Simulation summary

formula  case  theory  remark  Hf 4f7/2 relative binding energy (substrate line set to zero) [eV]  Hf 4f7/2 core-level shift excluding final-state screening, relative to the same line of the substrate [eV]  final-state (screening) contribution to the Hf 4f7/2 binding energy shift from the substrate line [eV]
chlorine-passivated monoclinic HfO2(-111), 2.3 terminal + 6.9 bridging Cl per nm²  surface Hf atom (bonded to 4 O and 3 Cl, and to O of the adsorbate; 1.9 Å below the adsorbate-free surface's top heavy atom) beside intact adsorbed HCOOH, surface coverage 0.76 nm⁻²  r²SCAN ΔSCF on r²SCAN+rVV10 geometries  its lab check passed, but had no case like this; less sure for a transition metal in a compound  0.39  0.41  -0.02